Simulation summary

the zinc platinum fluoride ZnPtF₆ [R-3] was studied in B3LYP, where its computed band gap equals 4.5 eV.
Within rev-vdW-DF2, orthorhombic antimony(III) selenide (+4.5% shear deformation between [001] and [010]) is found to have a harmonic mean of the directional hole effective masses of 0.460 m_0, a total energy per atom referenced to zero strain of 3.999 meV per atom and a shear stress τ of 1.024 GPa.
the Ca-Au-Mg compound Ca₅Au₄Mg [P4/mmm] ([001] axis strained uniaxially by -1.2%) was studied in SevenNet-0 (machine-learned potential), where its total energy per atom referenced to zero strain equals 0.282 meV per atom and its axial stress under uniaxial loading (tensile positive) equals -0.301 GPa.
Within SevenNet-0 (machine-learned potential), the Ti-Mo-Ir-Co compound TiMoIr₂Co₄ [Amm2] (remark: without LO-TO splitting) is found to have a maximum zone-center phonon frequency (no LO-TO splitting) of 250 cm-1.